We ran r2SCAN on amorphous S21Se54Si25 (remark: a learned potential made the glass) and found that its ε_s is 5.65.

When amorphous Sn42In27Al25Ga6 oxide is calculated with r2SCAN (remark: a learned potential made the glass), the ε_s is 14.7.

We ran r2SCAN on amorphous In0.49Si0.25Sn0.19Ga0.07O1.72 (remark: a learned potential made the glass) and found that its ε_s is 12.1.

When amorphous Sc50Hf39Al11 oxide is calculated with r2SCAN (remark: a learned potential made the glass), the ε_s is 19.5.

When amorphous Hf0.7Al0.15Mg0.15O1.775 is calculated with r2SCAN (remark: a learned potential made the glass), the ε_s is 16.0.

When amorphous In0.8Hf0.2O1.6 is calculated with r2SCAN (remark: a learned potential made the glass), the ε_s is 17.2.

When amorphous Si56Ba23Ge21 oxide is calculated with r2SCAN (remark: a learned potential made the glass), the ε_s is 7.48.

When amorphous Ge15S12Se54Si19 is calculated with r2SCAN (remark: a learned potential made the glass), the ε_s is 6.80.

We ran r2SCAN on amorphous Zr0.58Si0.25Nb0.17O2.085 (remark: a learned potential made the glass) and found that its ε_s is 18.8.

When amorphous Ge21Se64Sn15 is calculated with r2SCAN (remark: a learned potential made the glass), the ε_s is 13.4.

When amorphous Ge34Se33Te33 is calculated with r2SCAN (remark: a learned potential made the glass), the ε_s is 14.9.

When amorphous Si56H31N13 at 2.014 g/cm³ is calculated with r2SCAN (remark: a learned potential made the glass), the ε_s is 9.96.

We ran r2SCAN on amorphous Si0.74Mg0.26OxNy (N/(N+O) = 0.45) (remark: a learned potential made the glass) and found that its ε_s is 7.99.

When amorphous Si0.62La0.38O1.81 is calculated with r2SCAN (remark: a learned potential made the glass), the ε_s is 11.3.

We ran r2SCAN on amorphous Al0.76Zr0.15Si0.09OxNy (N/(N+O) = 0.06) (remark: a learned potential made the glass) and found that its ε_s is 10.7.

When amorphous B0.61P0.22Ca0.17O1.635 is calculated with r2SCAN (remark: a learned potential made the glass), the ε_s is 6.02.

We ran r2SCAN on amorphous Sn0.57In0.35Zn0.08O1.745 (remark: a learned potential made the glass) and found that its ε_s is 15.8.

When amorphous N40Si32H28 at 2.031 g/cm³ is calculated with r2SCAN (remark: a learned potential made the glass), the ε_s is 5.21.

We ran r2SCAN on amorphous Hf57Zr43 oxynitride with 20% N (remark: a learned potential made the glass) and found that its ε_s is 23.5.

When amorphous Si0.62Ba0.38O1.62 is calculated with r2SCAN (remark: a learned potential made the glass), the ε_s is 8.68.

We ran r2SCAN on amorphous Si0.61Y0.39OxNy (N/(N+O) = 0.31) (remark: a learned potential made the glass) and found that its ε_s is 11.0.

When amorphous Hf30Zr30Ta28Lu12 oxide is calculated with r2SCAN (remark: a learned potential made the glass), the ε_s is 19.4.

When amorphous Hf0.63Si0.37O2 is calculated with r2SCAN (remark: a learned potential made the glass), the ε_s is 11.7.

We ran r2SCAN on amorphous Ta70Ba17Ge13 oxide (remark: a learned potential made the glass) and found that its ε_s is 16.3.

When amorphous Si0.5Al0.3Ca0.1Mg0.1OxNy (N/(N+O) = 0.3) is calculated with r2SCAN (remark: a learned potential made the glass), the ε_s is 7.36.

We ran r2SCAN on amorphous In0.58Sn0.36W0.06O1.77 (remark: a learned potential made the glass) and found that its ε_s is 15.9.

When amorphous As14Ge14Se58Te14 is calculated with r2SCAN (remark: a learned potential made the glass), the ε_s is 10.4.

When amorphous Al0.6Zr0.29Lu0.11O1.645 is calculated with r2SCAN (remark: a learned potential made the glass), the ε_s is 12.5.

We ran r2SCAN on a-SnO2–SiO2–MgO (66 mol% SnO2, 20 mol% SiO2, 14 mol% MgO) (remark: a learned potential made the glass) and found that its ε_s is 11.2.

When amorphous Si0.54H0.46 (mass density 2.156 g cm⁻³) is calculated with r2SCAN (remark: a learned potential made the glass), the ε_s is 12.8.

We ran r2SCAN on amorphous Hf0.54Al0.46O1.77 (remark: a learned potential made the glass) and found that its ε_s is 13.9.

When amorphous Ge23Sb18Se59 is calculated with r2SCAN (remark: a learned potential made the glass), the ε_s is 18.5.